compound & space group & functional & formation energy [eV/atom] \\
\hline
Sn12Ta5Se22 & #1 & r²SCAN+rVV10 & -0.64 \\
In23CmAs8Se24 & #8 & r²SCAN+rVV10 & -0.60 \\
Mn17O4(AsO6)2(AsO4)4 & #2 & r²SCAN+U & -1.88 \\
TlMg5Cd2AlSe8 & #11 & r2SCAN & -1.12 \\
Mg2GeSe3 & P-3m1 & r2SCAN & -0.99 \\
Li6O2Te & #225 & HSE06 & -1.47 \\
Sr2Bi2O7 & Imma & PBEsol & -1.77 \\
In3TaO7 & C2221 & HSE06 & -1.95 \\
Ba4Nb12O19 & #139 & r2SCAN & -2.65 \\
LaTa2Ru3 & #123 & r2SCAN & -0.34 \\
LaIrO3 & #62 & r2SCAN & -2.23 \\
ScHf8TiN12 & #12 & LDA & -2.02 \\